DFT results

TiWMn2 in P4/mmm by r2SCAN meta-GGA -> states at the Fermi level per eV per atom of its element (Ti 3d) 0.14, states at the Fermi level per eV per atom of its element (W 5d) 0.14, states at the Fermi level per eV per atom of its element (Mn 3d) 0.21
intermetallic ScHf3Fe4 in R-3m, rhombohedral by r2SCAN meta-GGA -> states at the Fermi level per eV per atom of its element (Sc 3d) 0.086, states at the Fermi level per eV per atom of its element (Hf 5d) 0.12, states at the Fermi level per eV per atom of its element (Fe 3d) 0.22
intermetallic Sr3ScIn12 in P4/mmm, tetragonal by r2SCAN meta-GGA -> states at the Fermi level per eV per atom of its element (Sr 4d) 0.40, states at the Fermi level per eV per atom of its element (Sc 3d) 0.79, states at the Fermi level per eV per atom of its element (In 5s) 0.088, states at the Fermi level per eV per atom of its element (In 5p) 0.30
yttrium iridium telluride (Y6IrTe2) in P-62m, hexagonal by r²SCAN+rVV10 -> states at the Fermi level per eV per atom of its element (Y 4d) 0.97, states at the Fermi level per eV per atom of its element (Ir 5d) 0.40, states at the Fermi level per eV per atom of its element (Te 5s) 0.008, states at the Fermi level per eV per atom of its element (Te 5p) 0.060
yttrium tin antimonide (Y2SnSb) in Cmcm, orthorhombic by r²SCAN+rVV10 -> states at the Fermi level per eV per atom of its element (Y 4d) 0.47, states at the Fermi level per eV per atom of its element (Sn 5s) 0.004, states at the Fermi level per eV per atom of its element (Sn 5p) 0.33, states at the Fermi level per eV per atom of its element (Sb 5s) 0.001, states at the Fermi level per eV per atom of its element (Sb 5p) 0.069
lanthanum nickel bismuth antimonide (La2Ni4BiSb3) in P-4m2, tetragonal by r2SCAN meta-GGA -> states at the Fermi level per eV per atom of its element (La 5d) 0.42, states at the Fermi level per eV per atom of its element (La 4f) 0.085, states at the Fermi level per eV per atom of its element (Ni 3d) 0.52, states at the Fermi level per eV per atom of its element (Bi 6s) 0.028, states at the Fermi level per eV per atom of its element (Bi 6p) 0.26, states at the Fermi level per eV per atom of its element (Sb 5s) 0.027
KRh2SbP in I4mm, tetragonal by r2SCAN meta-GGA -> states at the Fermi level per eV per atom of its element (Rh 4d) 0.28, states at the Fermi level per eV per atom of its element (Sb 5s) 0.004, states at the Fermi level per eV per atom of its element (Sb 5p) 0.42, states at the Fermi level per eV per atom of its element (P 3p) 0.24
intermetallic YNiCu2Zn in Imm2, orthorhombic by r2SCAN meta-GGA -> states at the Fermi level per eV per atom of its element (Y 4d) 0.76, states at the Fermi level per eV per atom of its element (Ni 3d) 0.51, states at the Fermi level per eV per atom of its element (Cu 3d) 0.11, states at the Fermi level per eV per atom of its element (Zn 3d) 0.010